DFT results

crystal	symmetry	theory	volume [Å³ per atom]
ZnTl2SiTe4	I-42m, tetragonal	r2SCAN+rVV10	30.2